{"compound": "reaction Ni(CH2CHCH2)(Cp)* → Ni(CH2CCH2)(Cp)* + H* on Si-terminated NiSi2(111) precovered with 2.6 N(CH3)2 per nm²", "system": "slab area 1.15 × 10⁻¹⁴ cm² per cell", "method": "rev-vdW-DF2", "remark": "this method missed its lab check on clean surfaces' barriers", "Ea from the adsorbed reactant [eV]": 1.68, "transition-state energy referenced to the vapour-phase reactant [eV]": 0.41}
{"compound": "Mn_6/1T-PtSe2 (monolayer)", "system": "lowest-energy 3D or upright configuration", "method": "r2SCAN+rVV10", "min. d(Mn–Mn), intracluster [angstrom]": 2.57, "minimum distance to surface Se atoms [angstrom]": 2.47, "net Bader charge of the cluster [e]": 3.06, "Hirshfeld net spin population N↑ − N↓ of the cluster [μ_B]": 0.7, "E_adh, frozen free-cluster reference (positive = bound) [eV]": 6.78}
{"compound": "(O2)_i in amorphous In–Ga–Zn–O (In:Ga:Zn = 2:1:3)", "system": "at a site beside a void where it rests at charge 0 as a triplet O2 molecule, with O bonded to Zn at 2.36 Å, Zn at 2.43 Å, and O bonded to Zn at 2.20 Å, Fermi level at the conduction band minimum, against O2 gas", "method": "HSE06 (relaxed in HSE06)", "remark": "a learned potential made the glass; not checked against measurements, and a related check on crystals missed; without dispersion; one site in one model", "ΔEf (charge -1) [eV]": 1.42}
{"compound": "2H-tungsten diselenide", "space_group": "P63/mmc, #194", "system": "O substitutional on Se next to a P substitutional on Se, 2H polytype, at the measured lattice, charge -1, C3v symmetry, atom: the defect's O, with 3 W as neighbours", "method": "r²SCAN", "single-atom spring constant k_max along the stiffest direction with all other atoms clamped [eV/Å²]": 16.6, "second-largest eigenvalue of the single-atom Hessian (all other atoms frozen) [eV/Å²]": 13.0, "on-site force constant along the softest direction (all other atoms fixed) [eV/Å²]": 12.8}
{"compound": "the reaction SiH2I2* → SiHI2* + H* on Si-terminated tetragonal MoSi2(112) precovered with 8.1 Cl per nm²", "system": "1.24 nm² cell", "method": "harmonic transition-state theory on r2SCAN+rVV10//rev-vdW-DF2", "remark": "the same calculation in rev-vdW-DF2 missed its lab check on clean surfaces' barriers; the surface itself rearranges; the layer has a lower arrangement that the search missed; the layer rearranges into a higher form than its reference, and a lower one may exist; may include a further rebuilding of the surface", "log10 k_fwd (s⁻¹) at 200 °C": -12.7, "log10 k_fwd (s⁻¹) at 300 °C": -8.4, "log10 k_fwd (s⁻¹) at 400 °C": -5.3}
{"compound": "tungstenite (tungsten disulphide)", "space_group": "P63/mmc, #194", "system": "interstitial H atom, net spin moment: 1 μB for charge 0, 0 μB for charge -1", "method": "HSE", "mass-weighted displacement ΔQ between charge states 0 and -1 [amu^½ Å]": 1.47, "largest single-atom relaxation between charge states 0 and -1 [angstrom]": 0.22}
{"compound": "amorphous In-Ga-Zn oxide (In:Ga:Zn = 3:2:1)", "system": "11 O atoms (those within 4 Å of the defect) at an O vacancy holding one H (charge -1; as H on metal; the missing O was bonded to 1 In and 2 Ga; nearest metals Ga at 1.8 Å, In at 2.4 Å, Ga at 2.8 Å, In at 3.4 Å and Ga at 3.5 Å)", "method": "r²SCAN", "remark": "not checked against measurements; a learned potential made the glass; it may ionize in a larger cell; metals trap two of the electrons, and in HSE06 such forms are almost never as stable as charge +1; without the cell's charged background, about 0.2 eV higher per unit of positive charge", "initial-state contribution to the mean oxygen 1s binding-energy shift from the same atoms in the absence of the defect [eV]": -0.06}
{"compound": "dissociative electron capture by gaseous AsCl2(NiPr2) to give AsCl(NiPr2)⁻ and atomic chlorine", "method": "B2GP-PLYP-D3(BJ)//ωB97X-D3(BJ)", "remark": "not checked against measurements", "thermodynamic threshold (T = 0 K) [eV]": 1.87}